| Compound | Case | Functional | Remark | Ground-state q_Bader(C) [e] | q_Bader(C) with the core hole (hole charge included) [e] | Adsorbate Bader electron gain in the core-hole state (overstates charge transfer) | CLS_max − CLS_min for C 1s over like atoms (initial state) [eV] |
|---|---|---|---|---|---|---|---|
| dried a-SiO₂ with strained, exposed Si atoms and 1.4 free OH groups per nm² | C atom (bonded to H and 2 C; one of 4 alike) of intact adsorbed benzotriazole, coverage 0.69 × 10¹⁴ cm⁻² | r2SCAN on r2SCAN+rVV10 geometries | one small patch, and a learned potential made the glass; the surface is metastable, as it has a lower form | 0.10 | -1.20 | 0.08 | 0.55 |